{"formula": "Zn₂OSe", "sg": "I4̄2d, No. 122", "xc": "PET-OMat-S (machine-learned potential)", "elastic constant C44 [GPa]": 53.08, "Poisson's ratio (Hill average)": 0.332, "longitudinal speed of sound in a polycrystal [km/s]": 4.863, "transverse speed of sound in a polycrystal [km/s]": 2.438, "elastic Debye temperature [K]": 315.8}
{"formula": "MgScZnNi", "sg": "F4̄3m, No. 216", "xc": "HSE06", "elastic constant C44 [GPa]": 55.76, "Poisson's ratio (Hill average)": 0.291, "longitudinal speed of sound in a polycrystal [km/s]": 5.309, "transverse speed of sound in a polycrystal [km/s]": 2.881, "elastic Debye temperature [K]": 377.5}